Task: estimate the ωB97M(2) with measured sublimation enthalpies result for the reaction CoCp2(g) + 5 HCHO(g) → Co(s) + 5 C2H2(g) + 5 CO(g) + 5 H2(g) (remark: the same calculation in ωB97M-V missed its lab check).
Answer: ΔH_rxn(298 K) 10.29 eV

Task: estimate the CCSD(T) with measured sublimation enthalpies result for the reaction Ni(Me-amd)2(g) + 3/5 Si2H6(g) → Ni(s) + 6/5 [CH3][N]1[SiH]2[N]([CH3])[C]12[CH3](g) + 4/5 C2H6(g) + 8/5 CH2NH(g) (Me-amd: N,N'-dimethylacetamidinate).
Answer: ΔH_rxn(298 K) 0.66 eV

Task: estimate the ωB97M(2) with measured sublimation enthalpies result for the reaction Ru(hfac)2(CO)2(g) + 3/2 CH3OH(g) → Ru(s) + 4 CF3CHO(g) + C2H4(g) + 7/2 CO(g) (hfac: hexafluoroacetylacetonate) (remark: the same calculation in ωB97M-V missed its lab check).
Answer: ΔH_rxn(298 K) 4.73 eV